Simulation summary

compound	space group	system	functional	result
Hf4FeCu3	Pmmm	-	PBEsol	density of states within about 0.4 eV of the Fermi level 0.861 states/eV per atom
ScFe4Ga	F-43m	neutral Fe vacancy (VFe), periodic cell with 24 atoms	BEEF-vdW	density of states within about 0.4 eV of the Fermi level 0.959 states/eV per atom; spin polarisation near the Fermi level -32.88 %; net spin moment of the cell 28.48 μB; largest spin moment on one atom 2.202 μB